DFT results

1. ordered Hf0.5Zr0.5N [No. 164]: PET-OMAD-S (machine-learned potential) energy relative to the P-6m2 ordering with 25% unlike pairs -0.249 meV per atom
2. NbTaN2 [Imm2]: PET-MAD-S 1.6 (machine-learned potential) energy relative to the P-6m2 ordering with 25% unlike pairs -3.179 meV per atom